MoAg$_{2}$ (Cmcm) was studied in r2SCAN meta-GGA, where its V/N equals 16.7 Å^3/atom.
Within r2SCAN meta-GGA, ordered Zr$_{0.75}$Ti$_{0.25}$O$_{2}$ (P$\bar{4}$3m) is found to have a ΔH$_{f}$ of -3.68 eV per atom.
Within HSE06 hybrid DFT, Pb$_{4}$CdS$_{3}$Se$_{2}$ (I4/mmm) (+1.2% uniaxial strain along [001]) is found to have a lattice constant a of 4.261 angstrom, a lattice constant c of 29.99 angstrom, a ρ$_{calc}$ of 7.289 g/cm³, an avg. NN distance r$_{NN}$ of 2.753 angstrom, a minimum first-shell distance around Se of 2.690 angstrom and a longest center-to-vertex distance in the Se coordination polyhedron of 3.403 angstrom.
Within r²SCAN+rVV10, CaFeNiSi$_{2}$ (I$\bar{4}$m2) is found to have a V/N of 14.8 Å^3/atom.
Na$_{2}$LiCoH$_{6}$ (P$\bar{3}$m1) was studied in DFT-LDA, where its compression modulus equals 25 GPa.
AgCrP$_{2}$S$_{6}$ (P2/c) (+2.4% uniaxial strain along [001]) was studied in MS0 (remark: not the ground state), where its magnetic moment equals 0.30 μ_B/atom.
Within MACE-MPA-0 (machine-learned potential), Nb5Ir4Pd (P4/mmm) (+2% uniaxial strain along [001]) is found to have a V/N of 16.4 Å^3/atom.
Within r2SCAN meta-GGA, Sc$_{2}$In$_{3}$Al$_{2}$N$_{7}$ (I4mm) is found to have a m$_{h}$* (harmonic average over directions) of 0.559 m0.